{"compound": "non-crystalline InGaZnO4 carrying 6.9 OH per nm² of surface", "system": "Si atom (in Cl5Si2; bonded to 3 Cl and Si) of reacted Si2Cl6 (split into Cl5Si2 (on O) and Cl (on Ga)), areal coverage of 0.86 per square nanometer", "method": "HSE06 ΔSCF on r2SCAN+rVV10 geometries", "remark": "not checked against measurements; one small patch, and a learned potential made the glass; the surface is metastable, as it has a lower form; other products may be lower", "Si 2p3/2 binding energy shift relative to Si bonded to 3 Cl and Si in gas-phase Si2Cl6 [eV]": -1.31}
{"compound": "BiCl3 adsorbed on the α-cristobalite SiO2 (101) surface (4.9 single silanols nm⁻²)", "system": "molecular adsorption, coverage 0.61 nm⁻²", "method": "ωB97M-V//r2SCAN+rVV10", "remark": "the same calculation in r2SCAN+rVV10 missed its lab check", "ΔE_ads (negative means binding) [eV]": -1.00}